First-principles data

| Formula | Space group | Method | Result | experiment |
|---|---|---|---|---|
| CsCu2NbS4 | P2221 | DFT-HSE06 | computed minimum direct energy gap 3.05 eV; computed fundamental gap including spin–orbit effects 2.84 eV | - |
| Sr2Ca4OF10 | No. 166 | DFT-HSE06 | computed minimum direct energy gap 6.37 eV | - |
| BiAlGeO6 | No. 149 | DFT-HSE06 | computed minimum direct energy gap 1.42 eV; computed fundamental gap including spin–orbit effects 1.44 eV | - |
| YGeTe3 | No. 163 | DFT-HSE06 | computed minimum direct energy gap 1.74 eV; computed fundamental gap including spin–orbit effects 1.19 eV | - |
| cubic perovskite cesium strontium bromide | - | DFT-HSE06 | computed minimum direct energy gap 5.66 eV | - |
| MgVSi2O6 | C2/c | DFT-HSE06 | computed minimum direct energy gap 3.39 eV | - |
| MgBeF4 | No. 141 | DFT-HSE06 | computed minimum direct energy gap 10.26 eV; mass per unit volume 3.11 g/cm^3; decomposition energy ΔEd (compound minus competing phases) 57 meV atom⁻¹ | - |
| clinoenstatite (MgSiO3) | P21/c | DFT-HSE06 | computed minimum direct energy gap 6.74 eV; mass per unit volume 3.19 g/cm^3; decomposition energy ΔEd (compound minus competing phases) 5 meV atom⁻¹ | density = 3.21 g/cm³ (clinoenstatite); MgSiO3 (enstatite, Pbca): band gap = 8.8 eV (300 K, normal-incidence specular reflectance) |
| double perovskite barium zinc tungstate | - | DFT-HSE06 | computed minimum direct energy gap 4.64 eV; computed fundamental gap including spin–orbit effects 4.55 eV; mass per unit volume 7.68 g/cm^3; decomposition energy ΔEd (compound minus competing phases) -4 meV atom⁻¹ | - |
| Cu4SiP8 | No. 88 | DFT-HSE06 | computed minimum direct energy gap 2.09 eV; mass per unit volume 4.12 g/cm^3; decomposition energy ΔEd (compound minus competing phases) 2 meV atom⁻¹ | - |
| Na2ScGaSe4 | No. 10 | DFT-HSE06 | computed minimum direct energy gap 2.09 eV; computed fundamental gap including spin–orbit effects 2.06 eV; mass per unit volume 4.16 g/cm^3; decomposition energy ΔEd (compound minus competing phases) 41 meV atom⁻¹ | - |
| ordered BeSe0.75S0.25 | No. 186 | DFT-HSE06 | computed minimum direct energy gap 3.90 eV; mass per unit volume 3.88 g/cm^3; decomposition energy ΔEd (compound minus competing phases) 13 meV atom⁻¹ | - |
| cesium tetrafluoroaluminate | No. 88 | DFT-HSE06 | computed minimum direct energy gap 9.25 eV | - |
| OsSi2P4 | No. 9 | DFT-r2SCAN | computed minimum direct energy gap 1.11 eV | - |
| stillwellite-type calcium borophosphate | - | DFT-HSE06 | computed minimum direct energy gap 7.38 eV | - |
| Ac6PtI10 | No. 2 | DFT-HSE06 | computed minimum direct energy gap 0.71 eV | - |
| InAl2As3 | No. 31 | DFT-HSE06 | computed minimum direct energy gap 1.14 eV | - |
| AlTiO2(AsO4) | C2 | DFT-HSE06 | computed minimum direct energy gap 4.71 eV; computed fundamental gap including spin–orbit effects 4.65 eV; mass per unit volume 3.57 g/cm^3; decomposition energy ΔEd (compound minus competing phases) 56 meV atom⁻¹ | - |
| TlBa2ReO6 | I4/m | DFT-HSE06 | computed minimum direct energy gap 1.96 eV | - |
| Lu2HgO4 | C2/m | DFT-HSE06 | computed minimum direct energy gap 3.60 eV; computed fundamental gap including spin–orbit effects 3.56 eV | - |
| Li2CaBeAl2N4 | No. 7 | HSEsol | computed minimum direct energy gap 4.27 eV; mass per unit volume 2.88 g/cm^3; decomposition energy ΔEd (compound minus competing phases) 115 meV atom⁻¹ | - |
| scheelite-type BaWO4 | I41/a | DFT-HSE06 | computed minimum direct energy gap 6.39 eV | - |
| Co3FeNb2O9 | No. 147 | DFT-HSE06 | computed minimum direct energy gap 2.12 eV; computed fundamental gap including spin–orbit effects 1.78 eV | - |
| LuY2CuO6 | No. 2 | DFT-HSE06 | computed minimum direct energy gap 2.46 eV | - |